DFT results

formula & space group & theory & relative energy vs. the P41212 polymorph [meV atom⁻¹] \\
\hline
Se2 Te1 & P$\bar{3}$m1 & rev-vdW-DF2 & -144.4 \\
O2 Si1 & I4$_{1}$/amd & DFT (LDA) & 73.61 \\